DFT results

reaction Ru(cod)(CO)3* → Ru(cod)(CO)2* + CO* on Ru(0001) precovered with 7.5 CO per nm², 1.59 nm² cell, cod: 1,5-cyclooctadiene
functional: RPBE//rev-vdW-DF2
remark: a ligand is bound by another atom than usual; the reactant is unbound in this method, so this means little; the top lies below the separated reactants or products
activation barrier from the adsorbed reactant: -0.17 eV

reaction Ir(EtCp)(chd)* → Ir(cyclo[C(CHCH3)CHCHCHCH])(chd)* + H* on Ir(211), chd: 1,3-cyclohexadiene
functional: RPBE//rev-vdW-DF2
remark: an adsorbate's ring lies on the surface, and has nearly left its metal; the saddle is mainly another motion than the bond's breaking
activation barrier from the adsorbed reactant: 0.40 eV

the reaction Rh(EtCp)(chd)* → Rh(cyclo[C(CHCH3)CHCHCHCH])(chd)* + H* on Rh(211) precovered with 7.9 O per nm², 1.78 nm² cell, chd: 1,3-cyclohexadiene
functional: r²SCAN+rVV10//rev-vdW-DF2
remark: the same calculation in rev-vdW-DF2 missed its lab check on clean surfaces' barriers; the layer rearranges into a higher form than its reference, and a lower one may exist; an adsorbate's ring lies on the surface, and has nearly left its metal; the slab's lower magnetic state isn't used
activation barrier from the adsorbed reactant: 0.83 eV

reaction MoH2(Cp)* → MoH(Cp)* + H* on Mo(321)
functional: r²SCAN+rVV10//rev-vdW-DF2
remark: the same calculation in rev-vdW-DF2 missed its lab check
activation barrier from the adsorbed reactant: 0.28 eV